Calculated properties

Task: estimate the r2SCAN+rVV10//rev-vdW-DF2 result for *CH3OH → *CH3O + *H on CH3*-precovered Ru(0001), 5.9 CH3* nm⁻² (surface cell area 1.02 nm²) (remark: not checked against measurements).
Answer: ΔE_rxn (species adsorbed separately) -0.52 eV

Q: What does r2SCAN+rVV10//rev-vdW-DF2 give for the reaction Ta(NH2)Cp2* → Ta(NH2)(Cp)* + (Cp)* on N-terminated ε-TaN(10-11) (remark: this method puts whole depositions too far uphill)?
A: The ΔE_rxn (species adsorbed separately) is -1.15 eV.